Calculated properties

Within r²SCAN+rVV10, the (001) surface of MgMnF4 (C2/c) (7.3 Å film) is found to have an ionization potential (IP) of 6.3 eV. A two-dimensional crystal of monoclinic TlAuBr4 (No. 12) (2L) was studied in SG4, where its ionization potential (IP) equals 6.5 eV. Within HSE06+D3(BJ), a sheet of AsP (R-3m) (2 layers) is found to have an ionization potential (IP) of 6.1 eV. A (101) film of Ra2TeH2 (about 8 Å thick (on the ordered crystal's own axes), with I for the outermost H) was studied in r²SCAN, where its ionization potential (IP) equals 4.3 eV.